Relaxed structures from a DFT study of the reaction Si-O + H2S → Si-SH + H-O of one molecule with one Si-O bond in organosilicate glass (SiCOH) with one methyl group to three Si (modelled as Si30C10O55H30)

They can include metastable forms, forms that only their symmetry keeps from distorting, and reference structures, such as a clean host or a free molecule. Many lattices were held, and may come from another functional. Learned potentials proposed many of the starting structures, and made any amorphous part.

A cell of the film with the gas or its products, at a minimum along the reaction's path (10 C, 32 H, 55 O, 1 S and 30 Si atoms), relaxed in r2SCAN+rVV10:
128
Lattice="11.9381 -0.1924 -0.2767 -0.1928 12.2302 -0.2485 -0.2786 -0.251 11.684" pbc="T T T"
Si 3.497 7.737 -0.209
C 9.071 9.793 -0.242
O 2.947 9.259 -0.102
O 5.755 3.179 0.031
O 1.218 11.202 -0.018
H 11.856 1.417 0.058
O 3.307 4.218 0.076
O 0.722 4.632 0.096
O 2.346 6.683 0.191
Si 7.372 10.292 0.23
Si 4.192 2.884 0.332
H 9.715 9.821 0.639
Si 2.137 5.15 0.709
O 10.285 5.152 0.703
O 4.768 7.494 0.741
O 7.686 4.779 0.818
O 7.359 11.72 1.032
H 1.415 2.109 1.121
C 0.522 1.493 1.238
O 6.751 9.184 1.248
Si 0.79 11.983 1.33
H 11.655 7.768 1.59
H 9.403 2.266 1.684
Si 9.062 4.712 1.68
O 11.494 10.949 1.712
O 4.078 2.547 1.938
Si 5.722 8.112 1.866
H -0.043 1.896 2.085
H 1.359 8.532 2.216
C 9.375 3.066 2.433
O 6.422 1.517 2.539
C 2.121 5.074 2.548
O 6.543 6.909 2.533
O 1.994 11.954 2.455
Si 6.801 -0.042 2.625
C 0.35 8.426 2.631
O 5.221 11.363 2.601
H 1.982 4.044 2.893
O 8.911 5.82 2.872
Si 11.605 9.847 2.907
H 10.334 3.068 2.964
H 3.065 5.444 2.966
H 1.309 5.684 2.954
O 4.789 8.795 3.004
Si 5.185 2.396 3.097
H 8.597 2.81 3.158
O 5.802 3.828 3.538
H 0.415 7.749 3.491
O 10.096 9.68 3.459
Si 7.698 6.6 3.606
Si 4.79 10.245 3.701
O 7.549 11.939 3.676
Si 2.032 11.5 4.016
O 8.249 7.964 4.25
O 3.32 10.554 4.268
O 0.658 10.694 4.333
O 4.537 1.728 4.423
Si 9.32 9.064 4.724
O 7.045 5.737 4.811
O 5.898 10.283 4.895
Si 6.19 4.39 5.006
Si 7.25 11.181 5.075
H 10.131 5.307 5.162
O 2.351 0.549 5.265
O 8.512 10.257 5.454
H 11.396 11.859 5.57
Si 3.661 1.377 5.738
O 10.405 8.431 5.72
O 7.125 3.28 5.777
O 4.806 4.69 5.809
C 10.069 5.608 6.213
S 10.801 0.587 6.337
O 0.635 7.179 6.446
O 7.185 -0.003 6.521
O 3.213 2.721 6.523
H 9.013 5.712 6.479
Si 10.977 7.167 6.547
H -0.143 1.681 6.571
O 4.552 0.453 6.724
H 10.482 4.794 6.821
O 2.329 5.162 6.837
Si 3.659 4.237 6.873
H 7.341 9.103 7.263
Si 7.33 3.14 7.388
Si 1.803 6.592 7.405
O 3.094 7.58 7.45
Si 5.976 0.465 7.496
O 6.304 1.993 7.929
O 6.922 4.601 7.948
O 8.808 2.816 7.967
O 10.872 7.572 8.125
H 8.415 10.131 8.219
O 5.525 6.756 8.27
C 7.557 9.455 8.274
H 2.119 9.763 8.32
O 4.32 4.386 8.357
O 5.721 11.715 8.522
Si 4.272 7.753 8.552
O 4.763 9.277 8.564
Si 5.673 5.217 8.757
H 1.09 11.118 8.789
O 1.14 6.488 8.899
H 7.856 8.575 8.854
Si 6.041 10.187 9.011
C 1.94 10.499 9.108
H 2.819 11.144 9.167
H 8.636 0.232 9.486
H 10.381 0.513 9.507
Si 9.079 2.608 9.586
Si -0.101 7.293 9.619
C 9.429 0.841 9.935
H 3.618 1.487 9.91
O 3.68 7.248 9.957
O 10.281 3.588 10.067
O 5.998 5.086 10.33
O 11.021 6.114 10.314
O 7.717 3.046 10.362
O 0.355 8.593 10.458
O 6.104 10.201 10.633
Si 1.481 9.752 10.725
H 9.239 10.202 10.692
H 9.425 0.644 11.013
H 2.337 0.986 11.022
C 3.399 1.231 10.954
H 8.801 8.522 11.044
Si 10.916 4.691 11.068
H 3.979 0.336 11.206
Si 6.654 3.898 11.231

A cell of the film with the gas or its products, at a minimum along the reaction's path (10 C, 32 H, 55 O, 1 S and 30 Si atoms), relaxed in r2SCAN+rVV10:
128
Lattice="11.9381 -0.1924 -0.2767 -0.1928 12.2302 -0.2485 -0.2786 -0.251 11.684" pbc="T T T"
Si 3.509 7.726 -0.196
C 9.084 9.786 -0.227
O 2.958 9.246 -0.079
O 5.768 3.139 0
O 1.241 11.2 -0.014
H 11.895 1.423 0.088
O 3.33 4.211 0.074
O 0.738 4.615 0.103
O 2.356 6.668 0.191
Si 7.381 10.279 0.233
Si 4.204 2.867 0.321
Si 2.155 5.134 0.711
O 10.289 5.118 0.694
H 9.72 9.811 0.66
O 7.695 4.722 0.835
O 4.774 7.472 0.758
O 7.36 11.706 1.037
H 1.432 2.098 1.204
O 6.756 9.17 1.246
C 0.537 1.476 1.28
Si 0.812 11.963 1.345
H 11.682 7.728 1.63
H 9.448 2.236 1.715
Si 9.079 4.677 1.687
O 11.522 10.912 1.716
O 4.101 2.53 1.927
Si 5.737 8.094 1.873
H -0.049 1.852 2.125
H 1.383 8.492 2.269
C 9.411 3.042 2.456
C 2.147 5.059 2.55
O 6.568 6.893 2.531
O 2.016 11.932 2.469
Si 6.81 -0.058 2.633
O 6.439 1.503 2.555
O 5.231 11.348 2.619
C 0.369 8.394 2.673
H 2.01 4.031 2.9
O 8.929 5.796 2.87
Si 11.625 9.823 2.923
H 10.367 3.059 2.991
H 3.094 5.43 2.96
H 1.338 5.671 2.96
O 4.815 8.776 3.02
Si 5.197 2.385 3.097
H 8.633 2.785 3.181
O 5.807 3.819 3.54
H 0.424 7.727 3.542
O 10.112 9.671 3.468
Si 7.72 6.58 3.605
Si 4.8 10.226 3.715
O 7.566 11.913 3.68
Si 2.047 11.482 4.032
O 8.275 7.944 4.249
O 3.328 10.524 4.28
O 0.666 10.688 4.348
O 4.542 1.719 4.42
Si 9.341 9.046 4.731
O 7.062 5.721 4.811
O 5.904 10.271 4.914
Si 6.199 4.38 5.007
Si 7.262 11.157 5.079
H 10.142 5.296 5.177
O 2.374 0.528 5.28
O 8.525 10.238 5.46
H 11.495 -0.058 5.62
Si 3.681 1.363 5.743
O 10.423 8.417 5.73
O 7.132 3.266 5.777
O 4.821 4.684 5.818
S 11.177 1.148 6.118
H 9.879 0.832 6.244
C 10.081 5.598 6.228
O 7.224 -0.007 6.518
O 3.245 2.704 6.538
H 9.025 5.708 6.495
O 0.652 7.162 6.458
Si 10.994 7.153 6.559
O 4.588 0.437 6.714
H 10.493 4.781 6.833
Si 3.677 4.223 6.885
O 2.347 5.146 6.852
H 7.373 9.072 7.273
Si 7.342 3.134 7.388
Si 1.82 6.576 7.418
Si 6.006 0.453 7.494
O 3.113 7.563 7.459
O 6.327 1.979 7.934
O 8.825 2.806 7.951
O 6.94 4.592 7.952
O 10.89 7.563 8.137
H 8.449 10.083 8.247
O 5.544 6.743 8.289
C 7.581 9.42 8.288
H 2.137 9.74 8.333
O 4.342 4.373 8.369
O 5.759 11.695 8.513
Si 4.29 7.742 8.56
O 4.785 9.265 8.558
Si 5.693 5.204 8.769
H 1.132 11.113 8.801
O 1.159 6.481 8.912
H 7.86 8.535 8.87
Si 6.065 10.168 9.01
C 1.97 10.479 9.12
H 2.859 11.111 9.178
H 10.43 0.526 9.424
H 8.686 0.217 9.454
Si 9.111 2.599 9.569
Si -0.082 7.285 9.631
C 9.485 0.83 9.885
H 3.601 1.471 9.903
O 10.309 3.583 10.046
O 3.699 7.251 9.97
O 6.031 5.064 10.34
O 11.041 6.106 10.328
O 7.752 3.023 10.359
O 0.371 8.587 10.47
O 6.119 10.187 10.631
Si 1.501 9.742 10.738
H 9.257 10.2 10.715
C 3.378 1.223 10.948
H 9.523 0.615 10.958
H 2.311 1.004 11.018
Si 10.934 4.675 11.067
H 8.822 8.517 11.055
H 3.937 0.315 11.203
Si 6.678 3.861 11.23

A cell of the film with the gas or its products, at a minimum along the reaction's path (10 C, 32 H, 55 O, 1 S and 30 Si atoms), relaxed in r2SCAN+rVV10:
128
Lattice="11.9381 -0.1924 -0.2767 -0.1928 12.2302 -0.2485 -0.2786 -0.251 11.684" pbc="T T T"
H 9.132 8.904 -0.376
Si 11.285 5.028 -0.263
O 3.188 9.184 -0.261
C 9.042 9.977 -0.167
O 3.306 4.178 -0.006
Si 4.25 2.873 0.15
O 5.807 3.32 0.074
O 2.525 6.671 0.103
O 1.493 11.16 0.113
Si 7.288 10.385 0.169
H -0.017 1.491 0.522
O 0.801 4.755 0.499
O 4.974 7.388 0.635
O 7.789 4.964 0.652
H 9.654 10.192 0.712
Si 2.33 5.206 0.784
O 7.086 11.844 0.897
O 10.365 5.436 1.007
H 9.737 2.42 1.212
O 6.713 9.296 1.233
H 1.514 1.957 1.273
C 0.611 1.352 1.403
Si 0.913 11.845 1.461
O 4.021 2.284 1.666
Si 9.044 4.748 1.673
O 11.629 10.714 1.748
Si 5.761 8.134 1.81
H 0.113 7.757 1.867
C 9.341 2.977 2.063
H 0.077 1.751 2.272
H 1.684 8.445 2.338
H 8.41 2.499 2.379
Si 6.659 -0.04 2.592
C 2.593 5.251 2.6
O 6.651 7.061 2.587
O 5.094 11.371 2.645
O 2.044 11.836 2.647
O 6.326 1.535 2.709
C 0.658 8.255 2.675
O 4.661 8.767 2.826
H 10.064 2.897 2.881
H 3.521 5.759 2.874
Si 4.945 2.344 2.981
H 2.618 4.242 3.022
O 8.726 5.543 3.051
H 1.764 5.784 3.071
Si -0.193 9.786 3.212
O 5.351 3.887 3.316
O 10.232 9.246 3.407
H 0.712 7.575 3.533
O 7.534 11.814 3.511
Si 7.616 6.489 3.729
Si 4.742 10.145 3.659
O 4.156 1.721 4.241
Si 2.034 11.337 4.194
O 3.347 10.402 4.41
O 0.667 10.499 4.431
O 8.365 7.676 4.511
H 8.234 2.039 4.699
O 5.98 10.041 4.715
Si 5.62 4.459 4.809
O 6.694 5.657 4.774
Si 9.427 8.865 4.75
Si 7.291 10.993 4.891
O 8.604 10.157 5.244
H 10.15 5.365 5.4
O 2.336 0.355 5.478
O 4.237 4.918 5.529
S 8.985 2.624 5.648
Si 3.597 1.35 5.712
O 6.14 3.191 5.682
O 10.472 8.468 5.9
O 7.218 -0.228 6.353
C 10.059 5.688 6.442
O 3.114 2.683 6.489
O 4.702 0.567 6.597
O 0.658 7.164 6.633
H 8.997 5.825 6.665
Si 3.518 4.214 6.819
Si 11.014 7.21 6.756
Si 7.278 3.031 6.855
H 10.419 4.871 7.078
O 2.163 5.019 7.177
H 7.55 9.057 7.23
Si 6.114 0.383 7.358
O 3.196 7.409 7.418
Si 1.822 6.555 7.575
O 7.191 4.424 7.695
O 6.721 1.82 7.801
H 9.848 2.13 7.83
O 5.713 6.618 8.022
O 4.551 4.257 8.081
C 7.71 9.46 8.234
H 8.521 10.19 8.175
O 10.945 7.633 8.335
O 9.389 2.789 8.368
Si 4.466 7.596 8.412
O 4.919 9.134 8.385
H 2.086 9.614 8.367
O 5.759 11.629 8.376
Si 5.915 5.069 8.476
H 1.056 10.982 8.792
H 8.051 8.627 8.858
Si 6.119 10.117 8.886
O 1.256 6.623 9.102
C 1.922 10.393 9.117
H 2.799 11.046 9.102
H 3.695 1.758 9.568
H 8.784 0.178 9.757
Si -0.034 7.325 9.823
O 3.975 7.102 9.861
H 10.532 0.369 9.992
Si 9.275 2.516 9.982
O 6.186 4.977 10.06
C 9.55 0.728 10.318
O 7.782 2.91 10.447
O 11.109 6.057 10.441
O 6.095 10.141 10.511
C 3.582 1.348 10.578
H 4.264 0.497 10.678
H 2.557 0.981 10.686
O 10.341 3.503 10.691
O 0.396 8.598 10.72
H 9.192 10.268 10.671
Si 1.607 9.704 10.793
Si 6.746 3.923 11.157
Si 3.441 7.406 11.344
H 9.421 0.472 11.373

A cell of the film after the reaction (10 C, 32 H, 55 O, 1 S and 30 Si atoms), relaxed in r2SCAN+rVV10:
128
Lattice="11.9381 -0.1924 -0.2767 -0.1928 12.2302 -0.2485 -0.2786 -0.251 11.684" pbc="T T T"
C 9.047 10.02 -0.184
Si 11.36 4.931 -0.118
O 5.844 3.234 0.041
O 3.374 4.21 0.059
O 2.532 6.67 0.149
O 1.402 11.061 0.11
Si 4.266 2.861 0.156
Si 7.301 10.408 0.206
H 11.596 1.05 0.265
O 4.983 7.44 0.636
O 0.874 4.74 0.714
O 7.801 4.91 0.685
H 9.673 10.187 0.695
Si 2.411 5.223 0.885
H 1.257 1.863 0.96
O 7.134 11.858 0.955
O 10.382 5.407 1.082
C 0.433 1.236 1.312
O 6.747 9.309 1.274
H 9.536 2.331 1.361
Si 0.827 11.775 1.443
O 4.033 2.256 1.664
Si 9.045 4.73 1.732
Si 5.765 8.162 1.827
O 11.575 10.632 1.774
H 0.062 7.71 1.921
H 0.023 1.709 2.209
C 9.309 2.977 2.212
H 1.637 8.369 2.421
Si 6.68 -0.024 2.636
O 6.63 7.078 2.615
O 1.972 11.828 2.619
O 6.335 1.545 2.733
H 8.403 2.597 2.693
C 2.762 5.348 2.678
C 0.603 8.193 2.741
O 5.106 11.388 2.657
O 4.652 8.793 2.83
H 10.132 2.907 2.931
H 3.733 5.805 2.88
Si 4.945 2.335 2.986
O 8.722 5.587 3.07
H 1.994 5.968 3.145
H 2.735 4.369 3.162
O 5.35 3.882 3.305
Si -0.228 9.739 3.263
O 10.206 9.218 3.493
H 0.628 7.503 3.592
O 7.523 11.839 3.588
Si 4.731 10.167 3.667
Si 7.6 6.509 3.755
O 4.146 1.728 4.25
Si 1.996 11.342 4.171
O 3.325 10.432 4.391
O 0.654 10.478 4.447
O 8.323 7.684 4.578
O 5.952 10.052 4.742
Si 5.649 4.426 4.8
O 6.695 5.644 4.785
Si 9.392 8.863 4.835
H 8.454 1.893 4.947
Si 7.26 11.001 4.954
H 10.289 5.49 5.099
O 8.572 10.163 5.311
O 2.289 0.37 5.443
O 6.229 3.136 5.604
O 4.284 4.862 5.559
Si 3.563 1.338 5.707
S 9.094 2.41 6.015
O 10.421 8.462 6.005
C 10.192 5.621 6.182
O 7.165 -0.247 6.433
H 9.123 5.613 6.417
O 3.104 2.665 6.508
O 4.646 0.531 6.597
H 10.652 4.747 6.652
Si 11.02 7.149 6.737
O 0.687 7.218 6.661
Si 3.515 4.193 6.832
Si 7.249 2.967 6.864
O 2.164 5.022 7.134
H 7.526 9.122 7.28
Si 6.035 0.368 7.406
O 3.221 7.392 7.44
Si 1.841 6.55 7.578
O 7.157 4.395 7.663
O 6.6 1.829 7.845
O 4.527 4.244 8.113
O 5.729 6.592 8.061
H 8.478 10.261 8.238
C 7.681 9.515 8.288
H 2.015 9.585 8.336
H 9.171 4.395 8.43
O 10.871 7.378 8.352
O 5.661 11.626 8.428
O 9.565 3.517 8.505
Si 5.905 5.036 8.496
Si 4.478 7.566 8.452
O 4.912 9.107 8.464
H 9.093 0.556 8.774
H 0.905 10.891 8.761
H 8.037 8.679 8.9
Si 6.081 10.134 8.951
O 1.278 6.558 9.105
C 1.799 10.349 9.09
H 2.639 11.05 9.088
H 10.766 0.729 9.327
C 9.722 0.913 9.596
H 3.631 1.81 9.562
Si -0.046 7.178 9.835
Si 9.393 2.689 9.902
O 3.978 7.029 9.883
O 6.246 4.906 10.064
H 9.482 0.329 10.491
O 7.887 2.867 10.492
O 11.173 5.88 10.484
H 4.164 0.501 10.634
C 3.516 1.382 10.565
O 6.069 10.172 10.575
H 2.478 1.056 10.681
O 0.336 8.496 10.693
H 9.176 10.365 10.68
Si 1.522 9.633 10.762
O 10.457 3.326 10.949
Si 6.798 3.85 11.172
H 8.865 8.713 11.221
Si 3.435 7.398 11.348
O 2.867 8.911 11.356

A cell of the film after the gas was taken out (10 C, 30 H, 55 O and 30 Si atoms), relaxed in r2SCAN+rVV10:
125
Lattice="11.9381 -0.1924 -0.2767 -0.1928 12.2302 -0.2485 -0.2786 -0.251 11.684" pbc="T T T"
Si 3.498 7.736 -0.207
C 9.068 9.794 -0.237
O 2.949 9.257 -0.096
O 5.755 3.178 0.029
O 1.22 11.203 -0.018
H 11.859 1.414 0.06
O 3.307 4.218 0.074
O 0.721 4.632 0.095
O 2.345 6.681 0.189
Si 7.369 10.292 0.234
Si 4.192 2.885 0.332
H 9.712 9.822 0.645
Si 2.137 5.149 0.708
O 10.284 5.154 0.698
O 4.768 7.489 0.743
O 7.685 4.781 0.815
O 7.356 11.719 1.038
H 1.416 2.106 1.128
C 0.523 1.489 1.242
O 6.748 9.183 1.25
Si 0.793 11.979 1.335
H 11.644 7.761 1.586
H 9.405 2.27 1.674
Si 9.062 4.716 1.676
O 11.494 10.945 1.711
O 4.079 2.547 1.937
Si 5.72 8.11 1.869
H -0.045 1.891 2.087
H 1.348 8.523 2.215
C 9.377 3.068 2.425
O 6.422 1.517 2.543
C 2.122 5.074 2.547
O 6.543 6.908 2.535
O 1.994 11.953 2.459
Si 6.797 -0.043 2.63
C 0.338 8.419 2.628
O 5.218 11.361 2.607
H 1.985 4.044 2.893
O 8.912 5.822 2.87
Si 11.602 9.842 2.907
H 10.335 3.073 2.954
H 3.066 5.444 2.963
H 1.311 5.684 2.954
O 4.788 8.794 3.007
Si 5.184 2.397 3.098
H 8.596 2.812 3.147
O 5.802 3.83 3.537
H 0.402 7.742 3.488
O 10.089 9.679 3.451
Si 7.699 6.602 3.606
Si 4.782 10.243 3.705
O 7.545 11.94 3.683
Si 2.023 11.496 4.023
O 8.249 7.965 4.249
O 3.313 10.55 4.271
O 0.653 10.688 4.329
O 4.539 1.73 4.424
Si 9.322 9.067 4.722
O 7.049 5.736 4.811
O 5.89 10.281 4.9
Si 6.189 4.392 5.005
Si 7.243 11.174 5.078
H 10.13 5.313 5.164
O 2.353 0.549 5.263
O 8.509 10.257 5.454
Si 3.659 1.376 5.737
O 10.404 8.432 5.718
O 7.123 3.28 5.775
O 4.808 4.695 5.809
C 10.069 5.612 6.215
O 0.637 7.18 6.445
O 7.19 -0.004 6.523
O 3.222 2.72 6.526
H 9.013 5.719 6.482
Si 10.979 7.17 6.545
O 4.556 0.451 6.72
H 10.483 4.797 6.821
O 2.332 5.165 6.835
Si 3.66 4.238 6.873
H 7.338 9.097 7.269
Si 7.326 3.142 7.387
Si 1.805 6.594 7.404
Si 5.976 0.465 7.495
O 3.096 7.583 7.45
O 6.304 1.992 7.93
O 6.922 4.602 7.949
O 8.806 2.816 7.96
O 10.875 7.577 8.125
H 8.415 10.121 8.227
O 5.527 6.758 8.273
C 7.555 9.448 8.282
H 2.129 9.761 8.325
O 4.321 4.388 8.358
O 5.726 11.715 8.522
Si 4.273 7.755 8.553
O 4.762 9.278 8.568
Si 5.673 5.22 8.757
H 1.104 11.117 8.792
O 1.143 6.491 8.898
H 7.85 8.568 8.862
Si 6.04 10.188 9.014
C 1.95 10.496 9.113
H 2.83 11.14 9.174
H 8.642 0.236 9.469
H 10.39 0.522 9.489
Si 9.079 2.616 9.58
Si -0.098 7.296 9.617
C 9.436 0.846 9.915
H 3.615 1.486 9.911
O 3.681 7.25 9.959
O 10.282 3.591 10.063
O 5.999 5.087 10.33
O 11.022 6.117 10.31
O 7.719 3.046 10.361
O 0.358 8.595 10.459
O 6.102 10.205 10.636
Si 1.485 9.751 10.729
H 9.236 10.203 10.697
H 9.441 0.642 10.991
H 2.335 0.987 11.024
C 3.396 1.232 10.955
H 8.8 8.523 11.05
Si 10.917 4.694 11.065
H 3.977 0.337 11.209
Si 6.654 3.898 11.23

A cell of the film with the gas or its products, at a minimum along the reaction's path (10 C, 32 H, 55 O, 1 S and 30 Si atoms), relaxed in r2SCAN+rVV10:
128
Lattice="11.9381 -0.1924 -0.2767 -0.1928 12.2302 -0.2485 -0.2786 -0.251 11.684" pbc="T T T"
Si 3.515 7.675 -0.205
C 9.088 9.695 -0.214
O 2.968 9.197 -0.105
O 0.756 4.563 0.047
O 1.239 11.143 -0.016
O 5.792 3.138 0.067
O 3.343 4.17 0.098
O 2.355 6.624 0.18
H -0.008 1.571 0.305
Si 7.395 10.206 0.265
Si 4.226 2.836 0.355
Si 2.15 5.092 0.7
O 10.345 5.114 0.697
H 9.725 9.694 0.673
O 7.743 4.759 0.771
O 4.768 7.425 0.765
O 7.405 11.624 1.084
C 0.544 1.438 1.238
H 1.441 2.059 1.188
O 6.767 9.093 1.27
Si 0.808 11.926 1.332
H 9.415 2.216 1.59
Si 9.106 4.663 1.649
H 11.607 7.694 1.666
O 11.509 10.892 1.706
Si 5.734 8.026 1.889
O 4.106 2.487 1.958
H -0.068 1.816 2.063
H 1.319 8.468 2.229
C 9.388 2.996 2.36
O 6.444 1.429 2.543
C 2.086 5.024 2.537
O 6.553 6.809 2.538
O 2.009 11.904 2.459
O 5.242 11.274 2.619
Si 6.822 -0.128 2.658
C 0.322 8.374 2.676
H 10.336 2.963 2.908
H 1.971 3.992 2.887
H 1.242 5.609 2.915
O 8.947 5.748 2.859
Si 11.598 9.814 2.925
H 3.004 5.43 2.978
O 4.818 8.709 3.041
Si 5.222 2.324 3.106
H 8.589 2.733 3.06
O 5.857 3.752 3.535
O 10.082 9.679 3.47
Si 7.731 6.524 3.594
H 0.415 7.721 3.551
Si 4.794 10.166 3.724
O 7.548 11.874 3.729
Si 2.04 11.445 4.019
O 8.276 7.9 4.21
O 3.313 10.475 4.261
O 0.655 10.667 4.339
O 4.586 1.661 4.441
Si 9.327 9.007 4.719
O 7.104 5.659 4.813
O 5.878 10.227 4.937
Si 6.235 4.32 5.001
H 10.214 5.227 5.147
Si 7.246 11.1 5.12
S 10.795 0.849 5.208
O 2.388 0.49 5.27
O 8.484 10.147 5.49
Si 3.694 1.317 5.747
O 10.427 8.355 5.685
H 10.248 1.929 5.795
O 7.158 3.203 5.78
O 4.847 4.628 5.795
H 0.008 1.169 6.164
C 10.14 5.531 6.197
O 0.681 7.142 6.426
O 3.243 2.669 6.517
H 9.08 5.618 6.456
Si 11.019 7.11 6.521
O 7.202 -0.082 6.57
O 4.57 0.395 6.75
H 10.568 4.731 6.813
O 2.371 5.123 6.81
Si 3.692 4.187 6.856
H 7.369 9.063 7.309
Si 7.346 3.078 7.393
Si 1.844 6.55 7.388
Si 5.989 0.405 7.53
O 3.134 7.537 7.453
O 6.319 1.939 7.944
O 6.949 4.546 7.94
O 8.829 2.749 7.959
O 10.906 7.521 8.099
O 4.346 4.34 8.341
O 5.559 6.708 8.271
C 7.577 9.406 8.325
H 2.159 9.723 8.322
H 8.443 10.071 8.283
Si 4.305 7.701 8.564
O 4.788 9.226 8.598
O 5.732 11.669 8.569
Si 5.699 5.165 8.746
H 1.129 11.074 8.793
O 1.173 6.439 8.878
H 7.858 8.519 8.902
Si 6.059 10.141 9.055
C 1.975 10.453 9.114
H 2.854 11.098 9.184
H 8.699 0.163 9.449
H 10.44 0.482 9.473
Si 9.098 2.548 9.581
Si -0.07 7.242 9.595
C 9.48 0.781 9.906
H 3.655 1.442 9.928
O 3.716 7.181 9.966
O 10.286 3.539 10.06
O 6.017 5.02 10.318
O 11.049 6.057 10.282
O 7.728 2.965 10.352
O 0.381 8.541 10.439
Si 1.506 9.698 10.724
O 6.121 10.148 10.676
H 9.271 10.114 10.739
H 9.492 0.564 10.979
H 2.371 0.948 11.04
C 3.434 1.187 10.971
Si 10.949 4.639 11.046
H 8.81 8.432 11.051
H 4.009 0.289 11.224
Si 6.683 3.843 11.223

A cell of the film with the gas or its products, at a minimum along the reaction's path (10 C, 32 H, 55 O, 1 S and 30 Si atoms), relaxed in r2SCAN+rVV10:
128
Lattice="11.9381 -0.1924 -0.2767 -0.1928 12.2302 -0.2485 -0.2786 -0.251 11.684" pbc="T T T"
Si 3.528 7.7 -0.216
C 9.111 9.756 -0.241
O 2.979 9.222 -0.109
O 5.796 3.115 -0.013
O 1.262 11.175 -0.037
O 3.362 4.196 0.06
O 0.767 4.583 0.068
O 2.372 6.646 0.171
Si 7.409 10.25 0.221
Si 4.231 2.848 0.306
H -0.025 1.592 0.361
H 9.746 9.776 0.647
Si 2.176 5.111 0.688
O 10.324 5.095 0.675
O 4.788 7.45 0.747
O 7.728 4.699 0.809
O 7.393 11.673 1.031
H 1.455 2.073 1.193
O 6.78 9.137 1.227
C 0.562 1.449 1.271
Si 0.838 11.934 1.326
H 11.699 7.696 1.622
H 9.482 2.217 1.695
Si 9.111 4.657 1.665
O 11.549 10.883 1.698
O 4.127 2.51 1.912
Si 5.759 8.065 1.858
H -0.019 1.818 2.122
H 1.402 8.466 2.24
C 9.437 3.023 2.436
O 2.044 11.897 2.447
O 6.464 1.475 2.533
C 2.147 5.033 2.527
O 6.587 6.858 2.51
Si 6.837 -0.085 2.622
O 5.26 11.319 2.607
C 0.393 8.366 2.657
O 8.957 5.779 2.844
H 2.024 4.002 2.873
H 1.319 5.627 2.924
Si 11.651 9.796 2.906
H 10.386 3.037 2.984
H 3.079 5.422 2.953
O 4.846 8.748 3.011
Si 5.225 2.36 3.078
H 8.649 2.766 3.151
O 5.839 3.793 3.52
H 0.46 7.702 3.527
O 10.137 9.648 3.451
Si 7.744 6.556 3.582
Si 4.828 10.198 3.705
O 7.588 11.896 3.674
Si 2.074 11.454 4.012
O 8.289 7.926 4.222
O 3.354 10.496 4.266
O 0.693 10.662 4.33
O 4.573 1.692 4.4
Si 9.361 9.02 4.71
O 7.096 5.694 4.791
O 5.93 10.247 4.905
Si 6.228 4.356 4.987
Si 7.287 11.134 5.07
H 10.19 5.252 5.152
O 2.401 0.505 5.255
O 8.552 10.213 5.445
H 11.513 -0.041 5.518
Si 3.706 1.341 5.721
O 10.439 8.377 5.704
O 7.156 3.239 5.76
O 4.849 4.664 5.794
S 11.224 1.175 6.008
H 9.919 0.889 6.137
C 10.127 5.554 6.202
O 0.683 7.144 6.435
O 7.25 -0.033 6.512
O 3.271 2.684 6.51
H 9.07 5.649 6.471
Si 11.023 7.119 6.534
O 4.612 0.414 6.695
H 10.551 4.744 6.808
O 2.376 5.127 6.827
Si 3.705 4.202 6.86
H 7.391 9.053 7.257
Si 7.365 3.107 7.37
Si 1.849 6.556 7.396
O 3.142 7.543 7.442
Si 6.026 0.43 7.48
O 6.347 1.956 7.918
O 8.848 2.775 7.93
O 6.968 4.568 7.933
O 10.912 7.53 8.111
H 8.467 10.072 8.222
O 4.37 4.348 8.344
O 5.572 6.72 8.271
C 7.603 9.405 8.27
H 2.162 9.723 8.308
Si 4.317 7.716 8.547
O 5.773 11.674 8.501
O 4.809 9.24 8.554
Si 5.72 5.18 8.748
H 1.151 11.091 8.774
O 1.186 6.457 8.889
H 7.888 8.523 8.853
Si 6.087 10.148 8.998
C 1.991 10.46 9.095
H 2.877 11.095 9.157
H 8.711 0.185 9.448
H 10.455 0.498 9.41
Si 9.134 2.57 9.549
Si -0.058 7.259 9.606
C 9.511 0.803 9.872
H 3.608 1.452 9.889
O 10.328 3.557 10.027
O 3.726 7.216 9.954
O 7.772 2.993 10.335
O 6.054 5.036 10.319
O 11.067 6.079 10.304
O 0.391 8.564 10.442
O 6.149 10.171 10.619
Si 1.521 9.719 10.711
H 9.286 10.174 10.705
H 9.552 0.594 10.947
C 3.399 1.204 10.937
H 2.333 0.98 11.02
Si 10.962 4.648 11.042
H 8.85 8.489 11.034
H 3.965 0.299 11.186
Si 6.704 3.836 11.21
